With MACE-MPA-0 (machine-learned potential), we obtain for CoPtRh3Al3 (P4mm) a C44 of 119.9 GPa, a Poisson's ratio (Voigt–Reuss–Hill average) of 0.295, an aggregate compressional wave velocity VP of 5.777 km/s, a vt (polycrystal) of 3.113 km/s and a θD^el of 435.0 K.